According to DD-PBE0 on HSE06 geometries, the Ca(Ga)-S(N) complex in alpha-GaN (charge +1, spin 1/2, about Cs symmetry, nucleus: Ga with 4 N at 1.92 to 1.95 Å, 1.95 Å from the atom with the most spin, mean of 2 alike) (remark: the isotropic part lacks core polarization) has an A_iso(⁶⁹Ga) of -92.5 MHz and a b(⁶⁹Ga) (axial hf term, A∥ = a + 2b) of 1.53 MHz.

At the PBEsol on HSE06 geometries level, the Ge(Ga)-N(O) complex in β-Ga₂O₃ (space group C2/m, #12) (charge +1, spin 1/2, on the Ga site with 4 O at a mean 1.84 Å and the O site with 3 Ga at a mean 1.87 Å, about C1 symmetry, nucleus: Ga with 5 O at 1.94 to 2.09 Å and 1 N at 2.01 Å, 2.01 Å from the atom with the most spin) (remark: the isotropic part lacks core polarization) shows an A_iso(⁶⁹Ga) of -73.2 MHz and a b(⁶⁹Ga) (axial hf term, A∥ = a + 2b) of -0.96 MHz.